| Formula | Symmetry | System | Method | Result |
|---|---|---|---|---|
| rhombohedral Ga2Be5N2S5 | R3m | - | HSE06 | smallest HSE06 direct gap between the first and second conduction bands near the band edge (up to 5 eV) 1.55 eV |
| Ti4ON4 | I4/m | (001) surface | r2SCAN | WF 3.50 eV |
| triclinic AlZnCdHgCuTe5 | P1 | - | r²SCAN+rVV10 | E_form -0.40 eV per atom |
| orthorhombic LaO3 | Cmcm | - | r²SCAN+rVV10 | frequency of the lowest-lying optical mode 67 cm-1 |
| PtAl4 | C2/m | - | r2SCAN | rms electron velocity at the Fermi level 5.66 10⁵ m/s; plasma frequency along the a axis 2.07 eV; plasma frequency along the b axis 2.45 eV; c-axis plasma frequency 1.94 eV |
| monoclinic manganese vanadium oxide MnVO3 | Cc | - | r²SCAN+U | E_form -2.28 eV per atom |
| orthorhombic tantalum tungsten carbide TaWC2 | Imm2 | - | r2SCAN | volumetric mass density 14.76 g/cm^3; signed distance to the hull of all other phases (positive above) 227 meV atom⁻¹; cohesive energy 7.99 eV per atom; total density of states (TDOS) at EF 0.52 per eV per atom |
| orthorhombic magnesium lead nitride Mg2PbN | Cmcm | - | r2SCAN | volume 18.5 Å3/atom |
| orthorhombic WTaCN | Pmm2 | - | r2SCAN | calculated electronic band gap 0.00 eV |
| orthorhombic sodium magnesium telluride Na2MgTe2 | Ibam | - | r²SCAN+rVV10 | volume 30.6 Å3/atom |
| monoclinic zinc tungsten oxide Zn2WO4 | C2/c | - | r²SCAN+U | four-phonon contribution to the total scattering rate of heat-carrying phonons at 300 K (BTE, r2SCAN+U) 23.4 % |
| monoclinic nickel silicide Ni3Si2 (112) surface | P2_1/m | no spin | r2SCAN | surface energy γ 1.88 J/m2 |